First-principles data

- K2MnFeF7 (Imma, orthorhombic): r2SCAN magnetic moment per atom 0.00 μB/atom
- ZrMg2Ga (I4/mmm, tetragonal): HSE06 density of states within about 0.2 eV of the Fermi energy 0.632 states/eV per atom, mean magnitude of the group velocity on the Fermi surface 4.757 10⁵ m/s, stiffness matrix element C11 92.01 GPa, stiffness matrix element C12 98.46 GPa, stiffness matrix element C13 33.36 GPa, stiffness matrix element C33 105.5 GPa
- TaNb2MoS8 (P-6m2, hexagonal), +1.5% uniaxial strain along [1-100]: r²SCAN+D3(BJ) density of states within about 0.4 eV of the Fermi energy 0.511 states/eV per atom, ΔE vs. the undeformed cell 2.216 meV per atom, stress along the uniaxial loading direction (positive for tension) 2.549 GPa
- PbTe (P63/mmc), started as wurtzite: HSE06 calculated energy band gap 1.52 eV; vs measured: PbTe (cubic, Fm-3m): band gap 0.31 eV (298 K)